First-principles data

With PBEsol, we obtain for wurtzite AlN containing 8.33 at.% gadolinium relative to total cations ((0001) film, 0% biaxial strain, one Al44Gd4N48 SQS) (remark: not checked against measurements) a stiffened longitudinal acoustic velocity along c of 9.28 km s⁻¹. Calculations on a Zn atom (bonded to 4 O; 3.42 Å from the defect) at an O vacancy (charge +2; the missing O was bonded to 2 In and 1 Ga; nearest metals In at 2.2 Å, In at 2.5 Å, Ga at 3.0 Å, Ga at 3.1 Å and In at 3.3 Å) in a-InGaZnO (In:Ga:Zn = 3:1:2) with r2SCAN (remark: not checked against measurements; a learned potential made the glass; includes a lasting rearrangement of the glass; without the cell's charged background, about 0.2 eV higher per unit of positive charge; with the core hole its sign may differ) yield an initial-state Zn 1s core-level shift (CLS) from the mean Zn binding energy in the defect-free film of 0.09 eV and an initial-state Zn 1s core-level binding energy shift relative to the same atom in the defect-free structure of 0.24 eV. Calculations on a F_i center in Ge-I (defects of charge -1 at 1 × 10²⁰ cm⁻³, no scattering by free electrons or holes) with r2SCAN + T-matrix and Boltzmann transport (remark: this method missed its lab check on dopants that give free carriers) yield a relative decrease in lattice thermal conductivity κ_L at 300 K of 18 % and an additional thermal resistivity at 300 K of 3.7 m K/kW. Calculations on an In atom (bonded to 6 O; 3.57 Å from the defect) at interstitial H (charge -1; as H on metal; nearest metals Ga at 1.7 Å, Ga at 1.8 Å, In at 2.7 Å, Zn at 3.0 Å and Ga at 3.3 Å) in a-InGaZnO (In:Ga:Zn = 2:1:2) with r2SCAN (remark: such values missed their lab check, which had only other elements; a learned potential made the glass; usually not the lowest form at this charge) yield a C_Q (e²qQ/h) of ¹¹⁵In of 172 MHz and a quadrupolar asymmetry parameter η_Q of 0.88. With a mean-field microkinetic model on rev-vdW-DF2 (worse than guessing on published processes), we obtain for thermal TiSi2 ALD (first pulse: TiBr4, second pulse: SiH4, substrate: Si-terminated TiSi2(111), Strukturbericht C54) (doses: 10 Pa for 2 s then 100 Pa for 10 s, with 5 s purges) (remark: this model missed its lab check; some by-products' volatility is assumed; saturation is unsure, as dense layers rebuild the surface; self-limited growth) a net growth per cycle (GPC) of Si at 100 °C of 0.46 atoms/nm², a net growth per cycle (GPC) of Ti at 100 °C of 0.23 atoms/nm², a net growth per cycle (GPC) of Si at 200 °C of 0.48 atoms/nm², a net growth per cycle (GPC) of Ti at 200 °C of 0.24 atoms/nm², a net growth per cycle (GPC) of Si at 300 °C of 2.9 atoms/nm² and a net growth per cycle (GPC) of Ti at 300 °C of 1.4 atoms/nm². Calculations on the elementary step CNH2* → CNH* + H* on the Si-terminated (210) surface of HfSi (cell with b < c < a) with RPBE//rev-vdW-DF2 (remark: not checked against measurements) yield a reaction energy at infinite separation of the adsorbed species of 0.37 eV. With HSE06, we obtain for wurtzite AlN alloyed with Zn and Ti at 4.17% and 4.17% of the cation sites, respectively (stress-free, Al44Zn2Ti2N48 SQS supercell, one configuration) (remark: not checked against measurements) an a-axis length of 3.121 angstrom and a unit-cell dimension along the c axis of 4.981 angstrom. With r2SCAN, we obtain for V_O in amorphous Ga-Zn-O (Ga:Zn = 1:2 at. ratio) (156-atom model no. 1) (remark: a learned potential made the glass; not checked against measurements) a mean relative energy of all O-site configurations, each locally relaxed only, vs. the lowest-energy structure found, charge +2 of 1.73 eV and a standard deviation of the energy over all O sites at charge +2, each only locally relaxed of 0.84 eV. With HSE06 on r2SCAN geometries, we obtain for an O atom (bonded to 3 Ga; to 4 Ga without the defect; 1.72 Å from the defect) at an O vacancy (charge +2; the missing O was bonded to 3 Ga; nearest metals Ga at 2.1 Å, Ga at 2.1 Å, Ga at 2.3 Å, Ga at 2.7 Å and Ga at 3.1 Å) in a-Ga2O3 (remark: such values missed their lab check; a learned potential made the glass) a ¹⁷O quadrupole coupling constant (C_Q) of 5.70 MHz. Calculations on an In atom (bonded to 6 O; to 5 O without the defect; 3.39 Å from the defect) at interstitial H (charge +1; as a hydroxyl; nearest metals Ga at 2.4 Å, Zn at 2.5 Å, Zn at 2.7 Å, Zn at 2.8 Å and Ga at 2.9 Å) in a-InGaZnO4 with r2SCAN (remark: not checked against measurements; a learned potential made the glass; includes a lasting rearrangement of the glass; without the cell's charged background, about 0.2 eV higher per unit of positive charge; with the core hole its sign may differ) yield an initial-state In 1s core-level shift (CLS) from the mean In binding energy in the defect-free film of 0.09 eV and an initial-state In 1s core-level binding energy shift relative to the same atom in the defect-free structure of 0.12 eV. With r2SCAN+rVV10, we obtain for AlHMe2 adsorbed on bare Co(0001) (coverage 1.19 per nm², reacted: split into AlCH3 (on Co), H (on Co) and CH3 (on Co), 1 Al-H and 1 Al-C bonds opened) (remark: this method missed its lab check; counts from the monomer, though the vapour can be largely dimers) an E_ads for reactive adsorption from the gas phase (negative if exothermic) of -3.01 eV. With r2SCAN+rVV10, we obtain for the band of the skeletal bend at C bonded to four Si (mixed with the C-Si stretch of SiH3 bonded to C; one mode per cell) at the reacting site after the step SiH4(g) → SiH3* + H* (at the two atoms of one dimer (bare Si and bare C)) on clean (2 × 1) Si(001) surface (computational cell 2.4 nm² in area) (remark: not checked against measurements; this method's intensities are noisy on Si and Ge, and weak ones by twofold or more; the structure has an imaginary mode, so may not be a minimum; the product may have lower forms) a per-cell infrared absorption intensity for light polarized normal to the surface of 2.9 km/mol.